DD-RSH-CAM gives In-site K in ordered In<sub>0.5</sub>Al<sub>0.5</sub>P [P-4m2, #115] a shortest K–P bond length, q = +1 of 2.91 Å, an off-centre displacement of the K atom at charge +1 of 0.98 Å, a shortest K–P bond length, q = 0 of 2.85 Å, an off-centre displacement of the K atom at charge 0 of 0.99 Å, a shortest K–P bond length, q = -1 of 2.79 Å and an off-centre displacement of the K atom at charge -1 of 0.55 Å.